Task: estimate the DFT-r2SCAN result for Ga$_{2}$Pd$_{9}$Zr [P4/mmm].
Answer: ε$_{2}$^inter(3 eV) 13 and ε$_{2}$^inter(5 eV) 6.9

Q: What does DFT-r2SCAN give for Bi$_{2}$Ga$_{2}$Zn [P4/mbm]?
A: The ε$_{2}$^inter(3 eV) is 5.8 and the ε$_{2}$^inter(5 eV) is 4.5.

Q: What does DFT-r2SCAN give for Ni$_{12}$Ti$_{3}$Sb [P4/mmm]?
A: The ε$_{2}$^inter(3 eV) is 19 and the ε$_{2}$^inter(5 eV) is 7.6.

Q: What does DFT-r2SCAN give for Ga$_{3}$LaSr [Cmcm]?
A: The ε$_{2}$^inter(3 eV) is 11 and the ε$_{2}$^inter(5 eV) is 7.3.

Task: estimate the DFT-r2SCAN result for Ba2AgIrO6 [Fm-3m].
Answer: ε$_{2}$^inter(3 eV) 6.3 and ε$_{2}$^inter(5 eV) 2.7

Q: What does DFT-r2SCAN give for BaMg2NiZn [P4/mmm]?
A: The ε$_{2}$^inter(0.5 eV) is 22, the ε$_{2}$^inter(0.75 eV) is 13, the ε$_{2}$^inter(1 eV) is 5.5, the ε$_{2}$^inter(1.25 eV) is 8.3, the ε$_{2}$^inter(1.5 eV) is 11 and the ε$_{2}$^inter(2 eV) is 17.

Task: estimate the DFT-r2SCAN result for La2Pt5Zn3 [Ibam].
Answer: ε$_{2}$^inter(3 eV) 13 and ε$_{2}$^inter(5 eV) 6.5

Task: estimate the DFT-r2SCAN result for LiFeAs [P4/nmm].
Answer: ε$_{2}$^inter(0.5 eV) 3.3, ε$_{2}$^inter(0.75 eV) 3.3, ε$_{2}$^inter(1 eV) 6.8, ε$_{2}$^inter(1.25 eV) 14, ε$_{2}$^inter(1.5 eV) 14 and ε$_{2}$^inter(2 eV) 16